Simulation summary

amorphous InGaZnO4 of low density (5.53 g/cm³), O atom (bonded to 1 In and 2 Ga at 1.85 to 2.15 Å), defect-free, quenched sample 3 by HSE06 on r2SCAN geometries (remark: such values missed their lab check; a learned potential made the glass) => NQCC C_Q for ¹⁷O 5.70 MHz